DFT results

TiVW2N2 (C2) by r²SCAN -> unit cell dimension a 5.961 angstrom, b lattice parameter 7.783 angstrom, c-axis lattice parameter 4.214 angstrom, density 11.87 g cm⁻³, nearest-neighbor distance averaged over all atoms 2.078 angstrom
ordered In0.75Ga0.25Te0.75Se0.25 (Immm), +0.8% [100] uniaxial strain by r²SCAN -> unit cell dimension a 6.120 angstrom, b lattice parameter 6.117 angstrom, c-axis lattice parameter 12.00 angstrom, density 6.476 g cm⁻³, nearest-neighbor distance averaged over all atoms 2.946 angstrom, minimum first-shell distance around Te 2.965 angstrom
barium metasilicate (Amm2) by GGA-PBEsol -> unit cell dimension a 3.192 angstrom, b lattice parameter 6.334 angstrom, c-axis lattice parameter 6.505 angstrom, density 5.389 g cm⁻³, nearest-neighbor distance averaged over all atoms 1.863 angstrom; vs observed: BaSiO3 (orthorhombic, P212121): density = 4.399 g/cm³ (298 K)
ordered Si2.5Ge0.5N4 (Pm), under biaxial strain of -2.4% in the (100) plane by GGA-PBEsol -> unit cell dimension a 7.739 angstrom, b lattice parameter 2.869 angstrom, c-axis lattice parameter 7.516 angstrom, density 3.690 g cm⁻³, nearest-neighbor distance averaged over all atoms 1.726 angstrom, minimum first-shell distance around Ge 1.775 angstrom